DFT results

| Formula | Case | Method | Remark | Result |
|---|---|---|---|---|
| Langmuir–Hinshelwood step Rh(CH2CHCH2)3* + O* → Rh(CH2CHCH2)2* + CH2CHCH2O* on the (111) surface of Rh precovered with 5.1 O per nm² | periodic surface cell of 1.57 square nanometres | harmonic transition-state theory on rev-vdW-DF2 | this method missed its lab check on clean surfaces' barriers; the barrier may be too high, as the path starts above the reactants' lowest state; the barrier may be too low, as DFT didn't follow the whole path; DFT didn't follow the whole path; may be too fast, as any rise to the separated fragments isn't counted | log10 of the site-normalized forward rate constant in s⁻¹ at unit coverages, 200 °C -9.2; log10 of the site-normalized forward rate constant in s⁻¹ at unit coverages, 300 °C -5.4; log10 of the site-normalized forward rate constant in s⁻¹ at unit coverages, 400 °C -2.7 |
| dissociation of adsorbed Al(N(CH3)2)2Br into adsorbed Al(N(CH3)2)2 and Br on Al-terminated Al3Ta(110) | - | harmonic transition-state theory on r2SCAN+rVV10//rev-vdW-DF2 | the same calculation in rev-vdW-DF2 missed its lab check on barriers | log10 k_fwd (s⁻¹) at 200 °C 6.6; log10 k_fwd (s⁻¹) at 300 °C 7.7; log10 k_fwd (s⁻¹) at 400 °C 8.5; log10(k_rev/s⁻¹) at 300 °C, per site at unit coverages 12.2; log10 of the probability of reaction per surface impingement from the gas at 300 °C 0.0 |
| elementary step CH3CH2OH* + * → CH3CHOH* + H* on W(110) | - | harmonic transition-state theory on rev-vdW-DF2 | this method missed its lab check on barriers | log10 k_fwd (s⁻¹) at 200 °C 6.6; log10 k_fwd (s⁻¹) at 300 °C 7.6; log10 k_fwd (s⁻¹) at 400 °C 8.3; log10(k_rev/s⁻¹) at 300 °C, per site at unit coverages 2.8; log10 of the probability of reaction per surface impingement from the gas at 300 °C -0.8 |
| transfer of the cyclic CCH2CH2CHCHCH2CH2CH ligand from adsorbed Ru(cyclo[CCH2CH2CHCHCH2CH2CH])(CH2CHCH2)2 to the Ru(0001) surface, giving Ru(CH2CHCH2)2* and cyclo[CCH2CH2CHCHCH2CH2CH]* | - | harmonic transition-state theory on optB88-vdW//rev-vdW-DF2 | the same calculation in rev-vdW-DF2 missed its lab check on barriers; the barrier may be far too high, as the path may not begin at the reactant's lowest pose | log10 k_fwd (s⁻¹) at 200 °C 5.9; log10 k_fwd (s⁻¹) at 300 °C 7.2; log10 k_fwd (s⁻¹) at 400 °C 8.1; log10(k_rev/s⁻¹) at 300 °C, per site at unit coverages 1.7 |